| formula | system | method | remark | [E(P↑) − E(P↓)]/A [J m⁻²] |
|---|---|---|---|---|
| (001)-oriented polar orthorhombic Hf<sub>0.5</sub>Zr<sub>0.5</sub>O<sub>2</sub> (space group Pca2_1) between short-circuited (110)-oriented tungsten electrodes | 8-cation-layer ordered-alloy film, bcc-W electrodes strained to the film lattice, monodomain, sharp interfaces, P relative to cubic fluorite, top interface with 1/2 extra H per terminal cation | PBEsol with a finer k-mesh on r2SCAN+rVV10 geometries | not checked against measurements | -0.13 |